First-principles data

When an interstitial Al atom in a-SiOₓ (x = 1.75) (mean over cells' lowest sites) is calculated with HSE06 on r2SCAN geometries (remark: not checked against measurements; the glass is a bond-switching model), the (3+/1+) level relative to the valence band maximum is 0.74 eV and the (1+/0) level relative to the valence band maximum is 3.50 eV.
When Ag_ad on free-standing ML 2H-MoS2 is calculated with HSE06, the preferred charge state when the Fermi level lies at the middle of the band gap is 1 e, the highest thermodynamically stable charge state is 1 e and the lower end of the range of stable charges is 0.00 e.
When gaseous ZnFBr⁺ (doublet, cation of: bromofluorozinc) is calculated with ωB97X-D3(BJ), the zero-point vibrational energy (ZPVE) is 0.071 eV.
We ran PBEsol on r2SCAN geometries on slip by 1/2[1-10] on (111) in cubic ZnS (space group F-43m) (in the shuffle set, under 2% tensile biaxial strain in the plane) (remark: not checked against measurements) and found that its unstable stacking-fault energy, relaxed only along the normal is 972 mJ/m².
When a C atom (bonded to H, C and N; 3.0 Å above the adsorbate-free surface's top heavy atom) of intact adsorbed imidazole on pristine Cu(111) (coverage 1.14 per nm²) is calculated with RPBE ΔSCF on r2SCAN+rVV10 geometries (remark: its lab check passed, but had no case like this; the hole is probably overscreened in this small cell), the C 1s XPS peak position on a Fermi-referenced binding-energy scale calibrated with one measured line is 285.75 eV.
When gaseous RuO2Br2 (name: dibromodioxoruthenium) is calculated with B2GP-PLYP-D3(BJ)//ωB97X-D3(BJ) (remark: not checked against measurements), the vertical electron affinity EA_v is 2.39 eV, the adiabatic electron affinity (EA_a) is 2.89 eV and the VDE of the anion is 2.81 eV.
We ran HSE06 on r2SCAN geometries on an O atom (bonded to 3 Ga at 1.89 to 1.94 Å) in amorphous In-Ga oxide (In:Ga = 1:1) (defect-free, quenched sample 1) (remark: such values missed their lab check; a learned potential made the glass) and found that its oxygen-17 quadrupolar coupling C_Q is 6.88 MHz.
We ran r2SCAN+rVV10 on the etch step *Ni + *F → NiF(g) (the Ni is an adatom, and takes F from the terrace) on NiAl(110) with 1.1 F per nm² on the terrace (0.92 nm² cell) (remark: not checked against measurements; another form of the site takes a further ligand with no barrier) and found that its forward activation energy is 0.07 eV and its activation energy of the reverse reaction, measured from the adsorbed products is 0.13 eV.
When Ta(NtBu)(NEt2)3 adsorbed on bare Si(100), with buckled dimers (p(2×2)) (coverage 0.42 per nm², reacted: split into TaC12H29N3 (on Si) and C4H10N (on Si), 1 Ta-N bond opened) is calculated with RPBE-D3//r2SCAN+rVV10 (remark: the same calculation in r2SCAN+rVV10 missed its lab check; other products may be lower), the energy change on reactive adsorption of the gas-phase molecule (negative if exothermic) is -3.11 eV.
We ran RPBE//rev-vdW-DF2 on the Langmuir–Hinshelwood step H* + TiBr4* → TiBr3* + HBr* over silicon-terminated C49-TiSi2(021) (a < c < b cell) (remark: this method puts whole depositions too far uphill; the surface itself rearranges) and found that its reaction energy for separately adsorbed reactants and products is 0.87 eV.
We ran HSE06 on wurtzite Zn0.67Mg0.33O with Zr on 4.17% of the cation sites and compensating vacancies on 4.17% of the cation sites (stress-free, one quasi-random Zn28Mg16Zr2O48 cell, single domain) (remark: not checked against measurements) and found that its elastic constant C11 is 186 GPa, its elastic constant C12 is 105 GPa, its elastic constant C13 is 89 GPa, its elastic constant C33 is 137 GPa and its elastic constant C44 is 48 GPa.
When InAs (F-43m) with Si on 3.7% of the In sites (6.6×10²⁰ cm⁻³) (periodic array of neutral dopants, at the undoped r2SCAN+rVV10 lattice, no spin-orbit coupling) is calculated with HSE06 on r2SCAN geometries (remark: not checked against measurements), the dopant scattering strength for electrons 1.21 eV from the band edge at scattering vector 0.60 Å⁻¹, as rms matrix element times cell volume is 260 eV Å³.